Calculated properties

We ran GGA-PBEsol on ZrSiO4 (P21, monoclinic) and found that its mass per unit volume is 5.084 g/cm³, its nearest-neighbor distance averaged over all atoms is 1.787 Å, its unit-cell edge length a is 5.000 Å, its unit cell dimension b is 4.803 Å, its c is 5.028 Å and its β (conventional cell) is 97.35 deg. Measurements on ZrSiO4 (zircon, I41/amd) find a density of 4.65 g/cm³.